Computed values

r²SCAN predicts that hexagonal Tl3BO3 in P63/m (300 K) has a percentage share of four-phonon interactions in the scattering of heat-conducting phonons of 13 and a 100 × κ_C/(κ_P + κ_C) of 18.
r²SCAN predicts that SrCu3Sn4O12 in Im-3 (at 300 K) has a percentage share of four-phonon interactions in the scattering of heat-conducting phonons of 4 and a 100 × κ_C/(κ_P + κ_C) of 3.
r²SCAN gives tetragonal SrCaCr2O8 in I-4m2 (300 K) a percentage share of four-phonon interactions in the scattering of heat-conducting phonons of 16 and a 100 × κ_C/(κ_P + κ_C) of 11.
r²SCAN gives monoclinic NaHSeO4 in P21/c (300 K) a percentage share of four-phonon interactions in the scattering of heat-conducting phonons of 12 and a 100 × κ_C/(κ_P + κ_C) of 25.
r²SCAN predicts that alpha-GaPO4 in P3121 (300 K) has a percentage share of four-phonon interactions in the scattering of heat-conducting phonons of 5 and a 100 × κ_C/(κ_P + κ_C) of 6.
r²SCAN gives tetragonal Na5Eu4Si4O16F in I-4 (300 K) a percentage share of four-phonon interactions in the scattering of heat-conducting phonons of 21.
r²SCAN predicts that orthorhombic C2HN3 in Cmc21 (300 K) has a percentage share of four-phonon interactions in the scattering of heat-conducting phonons of 5.
r²SCAN predicts that cubic NiPt(CN)6 in Fm-3m (300 K) has a percentage share of four-phonon interactions in the scattering of heat-conducting phonons of 12 and a 100 × κ_C/(κ_P + κ_C) of 4.
r²SCAN predicts that orthorhombic Rb2LiVO4 in Cmc21 (300 K) has a percentage share of four-phonon interactions in the scattering of heat-conducting phonons of 14 and a 100 × κ_C/(κ_P + κ_C) of 27.
r²SCAN gives cubic Cd4Al6O12S in I-43m (300 K) a percentage share of four-phonon interactions in the scattering of heat-conducting phonons of 7 and a 100 × κ_C/(κ_P + κ_C) of 3.
r²SCAN+rVV10 predicts that Cs3BP2 in C2/c (at 300 K) has a percentage share of four-phonon interactions in the scattering of heat-conducting phonons of 15 and a 100 × κ_C/(κ_P + κ_C) of 17.
r²SCAN gives trigonal BaHf(PO4)2 in P-3 (300 K) a percentage share of four-phonon interactions in the scattering of heat-conducting phonons of 20 and a 100 × κ_C/(κ_P + κ_C) of 19.
r²SCAN+U predicts that rhombohedral Mn2(SO4)3 in R-3 (600 K) has a percentage share of four-phonon interactions in the scattering of heat-conducting phonons of 18 and a 100 × κ_C/(κ_P + κ_C) of 40.
r²SCAN predicts that Na2Si2O5 in Pbcn (at 300 K) has a percentage share of four-phonon interactions in the scattering of heat-conducting phonons of 10 and a 100 × κ_C/(κ_P + κ_C) of 16.
r²SCAN gives skutterudite CeFe4P12 (300 K) a percentage share of four-phonon interactions in the scattering of heat-conducting phonons of 3 and a 100 × κ_C/(κ_P + κ_C) of 2.
r²SCAN gives BaSeO4 in P21/c (at 300 K) a percentage share of four-phonon interactions in the scattering of heat-conducting phonons of 11 and a 100 × κ_C/(κ_P + κ_C) of 17.
r²SCAN predicts that triclinic GaPO3S in P1 (600 K) has a percentage share of four-phonon interactions in the scattering of heat-conducting phonons of 17 and a 100 × κ_C/(κ_P + κ_C) of 4.
r²SCAN predicts that orthorhombic Ce2(CN2)NCl in Cmmm (600 K) has a percentage share of four-phonon interactions in the scattering of heat-conducting phonons of 18 and a 100 × κ_C/(κ_P + κ_C) of 22.
r²SCAN predicts that NaHgPO4 in Cmcm (at 300 K) has a percentage share of four-phonon interactions in the scattering of heat-conducting phonons of 15 and a 100 × κ_C/(κ_P + κ_C) of 9.
r²SCAN+rVV10 predicts that orthorhombic CuVO4 in Imma (600 K) has a percentage share of four-phonon interactions in the scattering of heat-conducting phonons of 26 and a 100 × κ_C/(κ_P + κ_C) of 20.
r²SCAN predicts that hexagonal SrSO4 in P6422 (300 K) has a percentage share of four-phonon interactions in the scattering of heat-conducting phonons of 9 and a 100 × κ_C/(κ_P + κ_C) of 9.
r²SCAN predicts that monoclinic RbHB2P2O9 in P21/c (300 K) has a percentage share of four-phonon interactions in the scattering of heat-conducting phonons of 10 and a 100 × κ_C/(κ_P + κ_C) of 37.
r²SCAN+U gives monoclinic MgCoP4O12 in C2/c (600 K) a percentage share of four-phonon interactions in the scattering of heat-conducting phonons of 29 and a 100 × κ_C/(κ_P + κ_C) of 41.
r²SCAN+U predicts that monoclinic Co2(OH)3Cl in C2/m (300 K) has a percentage share of four-phonon interactions in the scattering of heat-conducting phonons of 9 and a 100 × κ_C/(κ_P + κ_C) of 6.
r²SCAN predicts that hexagonal K2CaSi2O5(CO3) in P6322 (300 K) has a percentage share of four-phonon interactions in the scattering of heat-conducting phonons of 18 and a 100 × κ_C/(κ_P + κ_C) of 21.
r²SCAN+U gives MnPO4·H2O in C2/c (at 300 K) a percentage share of four-phonon interactions in the scattering of heat-conducting phonons of 6 and a 100 × κ_C/(κ_P + κ_C) of 5.
r²SCAN gives orthorhombic Ba2BN2F in Pnma (300 K) a percentage share of four-phonon interactions in the scattering of heat-conducting phonons of 11 and a 100 × κ_C/(κ_P + κ_C) of 12.
r²SCAN predicts that rhombohedral SrMg3(CO3)4 in R32 (300 K) has a percentage share of four-phonon interactions in the scattering of heat-conducting phonons of 20 and a 100 × κ_C/(κ_P + κ_C) of 12.
r²SCAN+rVV10 predicts that triclinic Li2C2N8·2H2O in P-1 (300 K) has a percentage share of four-phonon interactions in the scattering of heat-conducting phonons of 14 and a 100 × κ_C/(κ_P + κ_C) of 3.
r²SCAN predicts that orthorhombic AgP3O9 in C2221 (300 K) has a percentage share of four-phonon interactions in the scattering of heat-conducting phonons of 23.
r²SCAN gives monoclinic K3MoO3(PO4) in C2/m (300 K) a percentage share of four-phonon interactions in the scattering of heat-conducting phonons of 17 and a 100 × κ_C/(κ_P + κ_C) of 34.
r²SCAN+rVV10 predicts that PdSO3 in P21/m (at 600 K) has a percentage share of four-phonon interactions in the scattering of heat-conducting phonons of 29 and a 100 × κ_C/(κ_P + κ_C) of 8.